Calculated properties

| crystal | space group | theory | result |
|---|---|---|---|
| TiNbC2 | R3m | HSE06 | c13 141.4 GPa; c33 665.5 GPa; c44 127.6 GPa; VRH Poisson's ratio 0.254; polycrystalline longitudinal sound velocity 8.931 km/s; polycrystalline transverse sound velocity 5.128 km/s |
| Ca₂MgS₃ | P3̄m1, trigonal | PBEsol | c13 40.91 GPa; c33 118.5 GPa; c44 47.71 GPa; VRH Poisson's ratio 0.236; polycrystalline longitudinal sound velocity 6.760 km/s; polycrystalline transverse sound velocity 3.973 km/s |
| ZnSiN₂ | I4̄2d, tetragonal | PBEsol | c13 169.1 GPa; c33 304.0 GPa; c44 171.4 GPa; VRH Poisson's ratio 0.262; polycrystalline longitudinal sound velocity 8.688 km/s; polycrystalline transverse sound velocity 4.934 km/s |
| Mg₂ScNbO₆ | R3, rhombohedral | PBEsol | c13 97.33 GPa; c33 255.6 GPa; c44 82.36 GPa; VRH Poisson's ratio 0.282; polycrystalline longitudinal sound velocity 8.004 km/s; polycrystalline transverse sound velocity 4.413 km/s |
| Be₂CdZn₂Te₅ | I4̄m2, tetragonal | HSE06 | c13 38.42 GPa; c33 79.59 GPa; c44 31.77 GPa; VRH Poisson's ratio 0.278; polycrystalline longitudinal sound velocity 3.960 km/s; polycrystalline transverse sound velocity 2.195 km/s |
| MgCd₂SeTe₂ | P3m1, trigonal | PBEsol | c13 28.23 GPa; c33 66.46 GPa; c44 11.99 GPa; VRH Poisson's ratio 0.349; polycrystalline longitudinal sound velocity 3.449 km/s; polycrystalline transverse sound velocity 1.661 km/s |
| CdHfN₂ | I4₁/amd, tetragonal | PBEsol | c13 136.0 GPa; c33 193.4 GPa; c44 100.7 GPa; VRH Poisson's ratio 0.291; polycrystalline longitudinal sound velocity 5.400 km/s; polycrystalline transverse sound velocity 2.929 km/s |
| Ba2AgP | R-3m | PBEsol | c13 17.89 GPa; c33 31.03 GPa; c44 16.32 GPa; VRH Poisson's ratio 0.280; polycrystalline longitudinal sound velocity 2.960 km/s; polycrystalline transverse sound velocity 1.636 km/s |
| Ti₂TaBi | P4/mmm, tetragonal | PBEsol | c13 82.24 GPa; c33 227.9 GPa; c44 74.25 GPa; VRH Poisson's ratio 0.279; polycrystalline longitudinal sound velocity 4.522 km/s; polycrystalline transverse sound velocity 2.504 km/s |
| TiGe₂O₆ | P3̄1m, trigonal | PBEsol | c13 150.2 GPa; c33 329.8 GPa; c44 167.0 GPa; VRH Poisson's ratio 0.254; polycrystalline longitudinal sound velocity 8.689 km/s; polycrystalline transverse sound velocity 4.992 km/s |
| K₄CdAs₂ | R3̄m, rhombohedral | PBEsol | c13 7.50 GPa; c33 38.48 GPa; c44 4.93 GPa; VRH Poisson's ratio 0.290; polycrystalline longitudinal sound velocity 3.158 km/s; polycrystalline transverse sound velocity 1.718 km/s |
| Rh2IrSb | I4/mmm | PBEsol | c13 201.8 GPa; c33 356.0 GPa; c44 88.89 GPa; VRH Poisson's ratio 0.389 |